Calculated properties

[PBE0-D3(BJ)//ωB97X-D3(BJ)] the gas-phase ion-pair formation e⁻ + MoCl2 → MoCl⁺ + Cl⁻ + e⁻ (remark: not checked against measurements): 0 K thermochemical threshold energy = 8.52 eV
[PBE0-D3(BJ)//ωB97X-D3(BJ)] gas-phase dipolar dissociation e⁻ + W(CO)2(NO) → W(CO)(NO)⁻ + CO⁺ + e⁻ (remark: not checked against measurements): 0 K thermochemical threshold energy = 14.42 eV
[B2GP-PLYP-D3(BJ)//ωB97X-D3(BJ)] ion-pair production in the gas phase (e + SeOF → SeF⁺ + O⁻ + e) (remark: not checked against measurements): 0 K thermochemical threshold energy = 12.66 eV
[B2GP-PLYP-D3(BJ)//ωB97X-D3(BJ)] gas-phase reaction e + RhOI2 → RhOI + I⁺ + 2e (remark: not checked against measurements; includes a large, rough spin-orbit shift): 0 K thermochemical threshold energy = 12.43 eV
[PBE0-D3(BJ)//ωB97X-D3(BJ)] gas-phase dissociative electron attachment e⁻ + SiH(NEt2) → SiH + NEt2⁻ (remark: not checked against measurements): 0 K thermochemical threshold energy = 3.31 eV
[CCSD(T)//ωB97X-D3(BJ)] ionizing electron–ZrF(OH) collision producing ZrF + OH⁺ + 2e in the gas phase (remark: not checked against measurements; a ground state's spin is unsure): 0 K thermochemical threshold energy = 18.31 eV
[CCSD(T)//ωB97X-D3(BJ)] gas-phase dissociative electron attachment e⁻ + SiCl(OMe)2 → Si(OMe)2 + Cl⁻ (remark: not checked against measurements): 0 K thermochemical threshold energy = -0.85 eV
[ωB97M-V//ωB97X-D3(BJ)] gas-phase reaction e + CH2ClI → CHClI + H⁺ + 2e: 0 K thermochemical threshold energy = 17.53 eV
[ωB97M-V//ωB97X-D3(BJ)] gas-phase dissociative ionization e⁻ + ZnEt(tBu) → ZnEt⁺ + tBu + 2 e⁻ (remark: not checked against measurements): 0 K thermochemical threshold energy = 9.46 eV
[ωB97M-V//ωB97X-D3(BJ)] the gas-phase dissociative electron attachment e⁻ + PEt3 → PEt2 + C2H5⁻ (remark: not checked against measurements): 0 K thermochemical threshold energy = 3.28 eV
[r²SCAN-D4//ωB97X-D3(BJ)] gas-phase dissociative ionization e⁻ + GaMe2(StBu) → GaMe(StBu)⁺ + CH3 + 2 e⁻ (remark: not checked against measurements): 0 K thermochemical threshold energy = 9.01 eV
[B2GP-PLYP-D3(BJ)//ωB97X-D3(BJ)] dissociative electron attachment to gas-phase SiBrI2 yielding SiI2⁻ + Br (remark: not checked against measurements): 0 K thermochemical threshold energy = 0.57 eV
[CCSD(T)//ωB97X-D3(BJ)] gas-phase dissociative electron attachment e⁻ + 1,3-C4H6 → C2H3⁻ + C2H3, parent molecule: 1,3-butadiene (remark: not checked against measurements): 0 K thermochemical threshold energy = 4.24 eV
[CCSD(T)//ωB97X-D3(BJ)] gas-phase dissociative electron attachment e⁻ + CH2FCH=CH2 → allyl⁻ + F, parent molecule: 3-fluoropropene, allyl: allyl radical (remark: not checked against measurements): 0 K thermochemical threshold energy = 3.67 eV
[ωB97M-V//ωB97X-D3(BJ)] gas-phase dissociative electron attachment e⁻ + SiF(NMe2)3 → SiF(NMe2)2⁻ + NMe2 (remark: not checked against measurements): 0 K thermochemical threshold energy = 2.99 eV
[ωB97M-V//ωB97X-D3(BJ)] loss of Cl⁻ from TaCl4(O2CH) on gas-phase electron attachment to leave neutral TaCl3(O2CH) (remark: not checked against measurements): 0 K thermochemical threshold energy = 0.16 eV
[ωB97M-V//ωB97X-D3(BJ)] gas-phase dissociative electron attachment e⁻ + Zr(MeCp)2Me(OMe) → Zr(MeCp)2Me + OCH3⁻ (remark: not checked against measurements): 0 K thermochemical threshold energy = 2.86 eV
[PBE0-D3(BJ)//ωB97X-D3(BJ)] gas-phase ion-pair formation e⁻ + MoO2Cl(OMe) → MoOCl(OMe)⁺ + O⁻ + e⁻ (remark: not checked against measurements): 0 K thermochemical threshold energy = 12.94 eV
[B2GP-PLYP-D3(BJ)//ωB97X-D3(BJ)] gas-phase dissociative ionization e⁻ + InCl(NMe3) → InCl + NMe3⁺ + 2 e⁻ (remark: not checked against measurements): 0 K thermochemical threshold energy = 8.36 eV
[r²SCAN-D4//ωB97X-D3(BJ)] dissociative electron attachment to gas-phase RhH(CO)4 yielding Rh(CO)4⁻ + H (remark: not checked against measurements): 0 K thermochemical threshold energy = -0.13 eV
[B2GP-PLYP-D3(BJ)//ωB97X-D3(BJ)] gas-phase reaction e + InCl2(NSi2H6) → InCl(NSi2H6) + Cl⁺ + 2e (remark: not checked against measurements): 0 K thermochemical threshold energy = 16.63 eV
[CCSD(T)//ωB97X-D3(BJ)] ion-pair production in the gas phase (e + SiHClBr → SiHBr⁺ + Cl⁻ + e) (remark: not checked against measurements): 0 K thermochemical threshold energy = 8.77 eV
[PBE0-D3(BJ)//ωB97X-D3(BJ)] dissociative ionization of gas-phase MnBr(CO)4 by electron impact to give Mn(CO)4⁺ + Br + 2e⁻ (remark: not checked against measurements; a ground state's spin is unsure): 0 K thermochemical threshold energy = 10.30 eV
[r²SCAN-D4//ωB97X-D3(BJ)] the gas-phase dissociative electron attachment e⁻ + SeBr → Se⁻ + Br (remark: not checked against measurements): 0 K thermochemical threshold energy = 0.44 eV